Calculations on the band of the symmetric C-H stretch of CH3 bonded to Si (3 modes per cell) at the reacting site after the step SiMe3(NMe2) → SiMe3* + NMe2* on α-Al2O3(0001) surface without adsorbates (1.4 nm² supercell) with DFT-PBEsol (remark: such values missed their lab check in r2SCAN+rVV10; the product may have lower forms) yield an intensity-weighted average harmonic wavenumber of 2949 cm^-1.

With DFT-PBEsol, we obtain for the band of the antisymmetric Si-O stretch of O bonded to Hf and two Si (the lower in wavenumber of 2 such; one mode per cell) at the reacting site after the step HfCl4 → HfCl3* + Cl* on bare α-quartz SiO2(0001), closed by siloxane bridges (1.4 nm² supercell) (remark: such values missed their lab check in r2SCAN+rVV10; the product may have lower forms) a harmonic frequency of 977 cm^-1.

With DFT-r2SCAN, we obtain for P_Hf in monoclinic hafnium oxide in P21/c, monoclinic (charge +1, C1 symmetry, local vibrational mode: the 3rd highest of 4, mainly a stretch of O-P) (remark: its lab check passed, but had no case like this) a harmonic vibrational frequency of 953 cm^-1 and a harmonic vibrational frequency with ¹⁸O substituted for ¹⁶O at an O site 1.56 Å from the defect P atom of 922 cm^-1.

With rev-vdW-DF2, we obtain for the band of the scissor of NH2 bonded to Si (9 modes per cell) on β-Si3N4(0001) (NH2: 6.0 nm⁻², NH: 6.0 nm⁻²) (1.5 nm² supercell) (remark: such values missed their lab check in r2SCAN+rVV10) an intensity-weighted average harmonic wavenumber of 1490 cm^-1.

With rev-vdW-DF2, we obtain for the band of the bend of SiH bonded to three Si (6 modes per cell) at the reacting site before the step SiHCl3(g) → SiHCl2* + Cl* (at two bonded surface atoms (bare Si and bare Si)) on Si(110) covered with hydrogen except at the reacting site (1.3 nm² supercell) an intensity-weighted average harmonic wavenumber of 601 cm^-1.

With rev-vdW-DF2, we obtain for the band of the Zn-O stretch of O bonded to Mo and Zn (mixed with the skeletal bend at Mo bonded to Cl and four O; one mode per cell) at the reacting site after the step O-H* + MoO2Cl2 → O-MoO2Cl* + HCl on hydroxylated wurtzite ZnO(0001) (5.6 bridging OH/nm²) (1.1 nm² supercell) (remark: such values missed their lab check in r2SCAN+rVV10; the slab has an unscreened polarization field; the product may have lower forms) a harmonic frequency of 413 cm^-1.

With DFT-PBEsol, we obtain for the band of the umbrella of CH3 bonded to N (3 modes per cell) at the reacting site after the step O-H* + Hf(NEtMe)4 → O-Hf(NEtMe)3* + HNEtMe on Ge(100)-(2×1), with one OH and one H on each dimer, and every OH on the same side of the row (1.3 nm² cell) (remark: the product may have lower forms) an intensity-weighted average harmonic wavenumber of 1377 cm^-1.

With PBEsol at r²SCAN's lattice, we obtain for Sc on Si's site next to interstitial C in 4H-SiC in P63mc (4H polytype, charge -2, Cs symmetry, local vibrational mode: the 3rd highest of 3, in a phonon gap) (remark: its lab check passed, but had no case like this) a harmonic vibrational frequency of 648 cm^-1.

With DFT-r2SCAN, we obtain for N_O in monoclinic gallium oxide (charge +2, at a 3-fold site of O, C1 symmetry, local vibrational mode: the only one, mainly a stretch of O-N) (remark: its lab check passed, but had no case like this) a harmonic vibrational frequency of 1076 cm^-1, a harmonic vibrational frequency with the defect's ¹⁴N replaced by ¹⁵N of 1055 cm^-1 and a harmonic vibrational frequency with ¹⁸O substituted for ¹⁶O at an O site 1.37 Å from the defect N atom of 1050 cm^-1.